Simulation summary

## ordered Sr₂Cd₀.₅Zn₀.₅ (P4/mmm, no. 123)
DFT (r2SCAN) results
states at the Fermi level per eV per atom of its element (Sr 4d): 0.61
states at the Fermi level per eV per atom of its element (Cd 4d): 0.006
states at the Fermi level per eV per atom of its element (Zn 3d): 0.005

## Ba1 La2 Ru1 (R3m, no. 160)
DFT (r2SCAN) results
states at the Fermi level per eV per atom of its element (Ba 5d): 0.73
states at the Fermi level per eV per atom of its element (La 5d): 0.29
states at the Fermi level per eV per atom of its element (La 4f): 0.024
states at the Fermi level per eV per atom of its element (Ru 4d): 0.12